First-principles data

Crystal	Space group	Theory	Energy relative to the zinc blende structure [meV/atom]
zinc telluride	P6_422	DFT-PBE	153.4